Simulation summary

1. a free-standing (101) film of 5 cation layers cut from tetragonal (P42/nmc) ZrO2, indexed on a 3.6 × 3.6 × 5.2 Å cell, at -1.5% biaxial strain, bare: r2SCAN+rVV10 (remark: not checked against measurements; the k-mesh can miss a band edge) E_ea relative to the bulk conduction-band edge (mean of both sides) 3.09 eV
2. m-Hf0.5Zr0.5O2 (100) slab in vacuum (P21/c, 8 cation layers), layered order with Hf and Zr each on every other plane, no surface passivation: HSE06 on r2SCAN+rVV10 geometries (remark: not checked against measurements; the k-mesh can miss a band edge) E_ea relative to the bulk conduction-band edge (mean of both sides) 3.21 eV
3. free-standing TiO2 in the rutile structure (P42/mnm, (101) slab, thickness = 10 cation layers), nothing adsorbed on either face: r2SCAN+rVV10 (remark: not checked against measurements; the k-mesh can miss a band edge) E_ea relative to the bulk conduction-band edge (mean of both sides) 4.70 eV
4. a free-standing (011) film of 8 cation layers cut from monoclinic (P21/c) HfO2, at +3% biaxial strain, bare: one-shot HSE06 on r2SCAN+rVV10 orbitals and geometries (remark: not checked against measurements; the k-mesh can miss a band edge) E_ea relative to the bulk conduction-band edge (mean of both sides) 1.27 eV